Crystal & System & Method & Remark & Result \\
\hline
Al$_{3}$O$_{3}$N glass & reaction Al-O + NH3 → Al-NH2 + H-O of one molecule with one Al-O bond, at one 1.77 Å bond picked as typical, with the attacked Al bonded to 3 O and 1 N, and the leaving O to 3 Al at angles of 112° and 114° to the bond, in the product & r²SCAN+rVV10 & a learned potential made the glass; other bonds change too; the attacked bond doesn't fully break & Bader charge of the attacked Al 2.48 e; Bader charge of the leaving O -1.52 e; Bader charge of the molecule's N -1.71 e; Bader charge of the transferred H 0.63 e \\
LaAlO$_{3}$ glass & reaction Al-O + H2O → Al-OH + H-O of one molecule with one Al-O bond, at one 1.73 Å bond picked as typical, with the attacked Al bonded to 4 O, and the leaving O to 2 Al and 2 La at angles of 84°, 118° and 131° to the bond, before the molecule comes & r²SCAN+rVV10 & a learned potential made the glass & Bader charge of the attacked Al 2.46 e; Bader charge of the leaving O -1.62 e \\
Al$_{2}$SiO$_{5}$ glass & reaction Al-O + HBr → Al-Br + H-O of one molecule with one Al-O bond, single 2.09 Å bond chosen for a low TS, attacked Al in AlO_5 coordination, leaving O in OSi_1Al_2 coordination with angles of 92° and 132° to the bond, in the product & r²SCAN+rVV10 & a learned potential made the glass & Bader charge of the attacked Al 2.49 e; Bader charge of the leaving O -1.52 e; Bader charge of the molecule's Br -0.73 e; Bader charge of the transferred H 0.62 e \\